Simulation summary

According to TASK, V_O + F near the interface of a-ZrO$_{2}$ on a-SiO$_{2}$ (0.3 Å into the a-ZrO$_{2}$ from interface 1) (remark: one site in one model; shallow levels aren't counted) has a q(E$_{F}$ = E$_{VBM}$), a-ZrO$_{2}$ of 1 e and an equilibrium charge state at E$_{F}$ = E$_{C}$ in a-ZrO$_{2}$ of -1 e.
At the TASK level, oxygen vacancy near the a-ZrO$_{2}$/a-Al$_{2}$O$_{3}$ interface (0.1 Å into the a-Al$_{2}$O$_{3}$ from interface 1) (remark: one site in one model; shallow levels aren't counted; includes a wider rearrangement of the stack; a lower structure may be missing) shows a q(E$_{F}$ = E$_{VBM}$), a-ZrO$_{2}$ of 2 e and an equilibrium charge state at E$_{F}$ = E$_{C}$ in a-ZrO$_{2}$ of -1 e.